Calculated properties

r²SCAN molecular dynamics run on Si(111) fully capped with H on top Si sites, 5.2 nm⁻² of which have been exchanged for Cl, one impact of a neutral 25 eV Ar atom, impinging along the normal, aimed 0.1 Å from the highest Si, with the line 0.10 Å from an H atom 1.5 Å over the top and 0.10 Å from an Si atom in the top level, surface at 0 K, depths below the host's highest atom (above it negative) (remark: one trajectory, not a mean) finished: distance from the projectile to its nearest atom (at 35.1 fs) = 1.96 Å, distance from the projectile to its nearest atom (at 46.5 fs) = 1.57 Å, distance from the projectile to its nearest atom (at 110 fs) = 3.14 Å, distance from the projectile to its nearest atom (at 193.6 fs) = 2.84 Å, distance from the projectile to its nearest atom (at 268.4 fs) = 3.38 Å, distance from the projectile to its nearest atom (at 308 fs) = 3.98 Å